{"compound": "Sr₂CrNbO₆", "space_group": "Fm3̄m", "system": "opposite spins on successive (111) layers", "method": "DFT-r2SCAN", "largest local magnetic moment (spin contribution) [μ_B]": 2.734, "energy relative to the FM-initialized state [meV per Cr atom]": -31.08}